Calculated properties

When Mn on Sc's site in ScAl7N8 [Cm] (an ordered alloy) is calculated with hybrid DFT (HSE06), the distance between Mn and its nearest neighbor N in the -1 charge state is 2.04 angstrom and the off-center distance of the Mn dopant, charge state -1 is 0.07 angstrom.
We ran hybrid DFT (HSE06) on Mn_Al in ordered Ga0.125Al0.875N [Cm, #8] (ordered alloy, Wyckoff position 4b, coordinated by 4 N at an average distance of 1.89 Å) and found that its distance between Mn and its nearest neighbor N in the -1 charge state is 2.05 angstrom and its off-center distance of the Mn dopant, charge state -1 is 0.01 angstrom.
When interstitial Mn in InAl7N8 [Cm] (an ordered alloy) is calculated with DFT (r2SCAN), the distance between Mn and its nearest neighbor N in the +4 charge state is 1.80 angstrom, the distance between Mn and its nearest neighbor N in the +2 charge state is 1.94 angstrom and the distance between Mn and its nearest neighbor N in the 0 charge state is 1.89 angstrom.